crystal & space group & system & theory & remark & result \\
\hline
In₂PAs & No. 164 & - & PET-OMat-S (machine-learned potential) & - & shear modulus (Hill average) 12.33 GPa; Young's modulus (Hill average) 34.67 GPa; elastic constant C11 81.13 GPa; elastic constant C12 53.23 GPa; elastic constant C13 44.41 GPa; elastic constant C33 108.8 GPa \\
Y₄Ag₄Se₃STe₄ & No. 6 & shear strain of +3.6% between the [001] and [010] directions & MN12-SX & - & computed smallest direct gap 2.323 eV \\
Ti₂CoAl₄ intermetallic & No. 8 & - & PET-OMat-S (machine-learned potential) & - & lowest optical phonon at the zone centre (negative if imaginary) 88.13 cm⁻¹ \\
BaAu intermetallic & No. 62 & - & WC & - & density of states within about 0.2 eV of the Fermi level 0.637 states/eV per atom \\
Ga3BN2P2 & P3m1 & on the lattice of Al3BN2P2 & GGA-PBEsol & - & density of states within about 0.2 eV of the Fermi level 0.059 states/eV per atom \\
cesium copper selenide CsCuSe & No. 63 & - & r²SCAN & - & volume 36.8 Å³ per atom \\
CH₃Cl₃Sn & No. 62 & at 2 GPa & DSH & - & computed band gap 6.62 eV \\
mercury aluminum bromide HgAlBr₄ & No. 2 & - & DFT-LDA & - & mean electron effective mass 0.99 electron masses \\
Cd₂Pb₂SbPAs₂ & No. 1 & - & PET-OMAD-S (machine-learned potential) & - & formation energy 0.13 eV per atom \\
BeO & Fm-3m & - & rMGGAC & - & mean electron effective mass 0.44 electron masses \\
La2N3 & P-3m1 & - & DFT-LDA & - & volume 16.2 Å³ per atom \\
MnBAsO & Pmc21 & - & GGA-PBEsol & - & longest distance from B to its first shell of neighbours 1.388 Å \\
Al4Si2SeS & I-42m & - & r2SCAN+D3(BJ) & doubtful: it includes the strain energy of another functional's geometry & energy relative to the I-4 order 15.89 meV/atom \\
HfSeHBr & R3m & - & vdW-DF2 & - & hole mass (harmonic mean over directions) 0.802 m_e; shear modulus (Hill average) 17.67 GPa; Young's modulus (Hill average) 45.49 GPa; elastic constant C11 123.2 GPa; elastic constant C12 40.85 GPa \\
niobium vanadium boride Nb₄VB₆ & No. 65 & - & r²SCAN & - & density of states within about 0.4 eV of the Fermi level 0.318 states/eV per atom \\
palladium platinum boride PdPtB & No. 10 & biaxial ε∥ = +0.75%, (001) plane & PET-OMat-S (machine-learned potential) & - & volume 13.2 Å³ per atom \\
tantalum selenide TaSe₂ & No. 42 & biaxial ε∥ = -1%, (010) plane & r2SCAN-L & - & density of states within about 0.2 eV of the Fermi level 0.802 states/eV per atom; mean Fermi velocity 2.589 10⁵ m/s \\
Nb5Se4 & I4/m & +3% biaxial strain in the (110) plane, other dimensions held & r²SCAN & - & mean distance to the nearest neighbour 2.683 Å; shortest distance from Se to its first shell of neighbours 2.648 Å; longest distance from Se to its first shell of neighbours 2.899 Å \\
Magnéli phase Ti₉O₁₇ & - & - & HISS & - & density of states within about 0.4 eV of the Fermi level 0.286 states/eV per atom \\
Mn₂MoS₂Se₄ & No. 156 & - & rVV10 & - & reflectance at 589 nm 43.03 %; refractive index at 589 nm 4.177; extinction coefficient at 589 nm 1.589; refractive index at 193 nm 1.167; extinction coefficient at 193 nm 1.692 \\
C₂H₈ClN₅O & No. 2 & under uniaxial strain of -4.5% in the [001] direction, other dimensions fixed & rVV10 & doubtful & hole mass (harmonic mean over directions) 3.780 m_e \\
Hf₇AlC₂N₂ & No. 25 & biaxial ε∥ = -1.5%, (001) plane & GGA-PBEsol & - & volume 14.7 Å³ per atom \\
LaCrCl₂F₄ & No. 139 & spin-polarized, FM & HSE & - & net magnetic moment 0.38 μB per atom \\
CoNi₂Ag₃Al₆ intermetallic & No. 6 & - & GGA-PBEsol & - & volume 13.7 Å³ per atom \\